{"formula": "monoclinic BaGa2O9As2", "sg": "C2", "xc": "r2SCAN+U", "cell volume per atom [A^3/atom]": 14}
{"formula": "monoclinic NdKGeS4", "sg": "P21", "xc": "r2SCAN+rVV10", "cell volume per atom [A^3/atom]": 26}
{"formula": "CdIn3Sb3Te", "sg": "R3m", "case": "(10-11) surface", "xc": "r2SCAN+rVV10", "surface energy γ [J/m2]": 0.6}
{"formula": "orthorhombic Cu2GeTeS2", "sg": "Imm2", "xc": "HSE", "computed energy band gap [eV]": 1.0}
{"formula": "tetragonal GaPt6Zr", "sg": "P4/mmm", "xc": "r2SCAN with the coupling to phonons", "electronic specific heat coefficient γ calculated with r2SCAN [mJ/(mol K²)]": 11.65}
{"formula": "cubic IrRhGd2", "sg": "Fm-3m", "xc": "r²SCAN", "cell volume per atom [A^3/atom]": 20}
{"formula": "BaNi2F6", "sg": "Pnma", "case": "(211) surface", "xc": "r2SCAN+U", "surface energy γ [J/m2]": 0.6}
{"formula": "trigonal iron thiogallate", "xc": "r2SCAN+rVV10", "total magnetic moment per atom [μ_B/atom]": 0.0}
{"formula": "Cd4OF6", "sg": "P42/nmc", "xc": "DD-RSH-CAM with spin-orbit coupling", "computed DD-RSH-CAM E_g(min. direct) − E_g(fundamental) [eV]": 0.00}
{"formula": "hexagonal IrFe", "sg": "P-6m2", "xc": "r²SCAN", "bulk modulus B [GPa]": 251}
{"formula": "tetragonal Al3AgAs2Te2", "sg": "P-4m2", "xc": "r²SCAN", "shear modulus [GPa]": 26, "Young's modulus [GPa]": 67}
{"formula": "tetragonal Ga2CuAsSe2", "sg": "I-4m2", "xc": "r2SCAN+rVV10", "heat of formation [eV/atom]": -0.5}
{"formula": "orthorhombic LaLuO3 (lanthanum lutetium oxide)", "sg": "Pnma", "xc": "r2SCANh", "total magnetic moment per atom [μ_B/atom]": 0.0}
{"formula": "calcium ferrite-type strontium scandate", "xc": "Boltzmann equation in r2SCAN", "off-diagonal share of the lattice thermal conductivity at 300 K from r2SCAN Boltzmann transport [%]": 7.43, "r2SCAN Boltzmann-transport lattice thermal conductivity anisotropy (highest/lowest direction) at 300 K": 2.26, "lattice contribution to the thermal conductivity along the least conducting axis at 300 K, calculated by solving the BTE with the r²SCAN functional [W/(m·K)]": 4.91, "mean fractional phonon linewidth at T = 300 K from r²SCAN Boltzmann transport calculations [%]": 1.76, "direction-averaged lattice contribution to the thermal conductivity at 300 K from Boltzmann transport theory at the r2SCAN level [W/(m·K)]": 7.15, "average lattice thermal conductivity at 300 K for a grain size of 20 nm (r2SCAN) [W/(m·K)]": 3.49}
{"formula": "orthorhombic Nb3Sr4O10", "sg": "Pbca", "case": "wavelength: 633, thickness: 10", "xc": "r²SCAN", "a* (CIE 1976 L*a*b*)": 63, "b* color value (+ yellow, − blue)": 19, "CIELAB chroma": 66, "solar absorptance of a flat surface [%]": 43, "visible light transmission (VLT) at 10 nm film thickness [%]": 95, "bandwidth of hyperbolic dispersion [eV]": 0.20}
{"formula": "rhombohedral Ga4Rh5Fe", "sg": "R-3m", "xc": "r²SCAN", "heat of formation [eV/atom]": -0.7}
{"formula": "monoclinic SnCs2Se3", "sg": "C2/m", "xc": "r2SCAN+rVV10", "shear modulus [GPa]": 5, "Young's modulus [GPa]": 14}
{"formula": "trigonal ZnAgLaAs2", "sg": "P3m1", "xc": "HSE", "lattice thermal conductivity (LTC) along the highest-LTC direction, HSE06-BTE, 300 K [W/(m·K)]": 2.26}
{"formula": "tetragonal Sb2O2Se", "sg": "I4/mmm", "xc": "r²SCAN", "crystallographic density D_x [g/cm^3]": 6.94, "formation energy with respect to competing phases [meV atom⁻¹]": 160, "cohesive energy [eV/atom]": 3.53}
{"formula": "tetragonal VFeSbO6", "sg": "P42nm", "xc": "r2SCAN+U, with HSE06's ε∞", "top of the phonon spectrum at Γ with the LO–TO correction applied [cm^-1]": 802, "maximum refractive index n over all polarization directions": 2.41}
{"formula": "tetragonal Ta4N5", "sg": "I4/m", "xc": "r²SCAN", "visible light transmission (VLT) at 200 nm film thickness [%]": 0.00, "negative of the ratio of the real to the imaginary part of the permittivity at 555 nm": 0.31, "reflectance at 555 nm [%]": 67, "reflectance difference between polarizations at 555 nm [points]": 8}
{"formula": "cubic Sr2Si", "sg": "Fm-3m", "xc": "G₀W₀@r2SCAN", "onset energy of fast electron-initiated impact ionization (G0W0) [eV]": 3.03, "computed G0W0 band gap used for the impact ionization rates [eV]": 1.00, "fast impact ionisation onset E_onset for holes (G₀W₀) [eV]": 1.5, "G_0W_0 lifetime τ_e at E − E_CBM = 15 eV [fs]": 0.28}
{"formula": "Ti3Sn2O10", "sg": "Cmm2", "xc": "r2SCAN+rVV10", "electron DOS mass [m_0]": 1.18, "hole DOS mass [m_0]": 1.80, "minimum interband spacing to the next-higher band over near-edge electron states [eV]": 0.20, "minimum directional electron effective mass [m_0]": 0.88, "electron effective mass in the heaviest direction [m_0]": 2.48, "energy separation between the CBM and the opposite-spin conduction band edge [eV]": 0.00}
{"formula": "monoclinic W2Gd2O9", "sg": "P21/c", "xc": "r2SCAN+U", "shear modulus [GPa]": 58, "Young's modulus [GPa]": 153}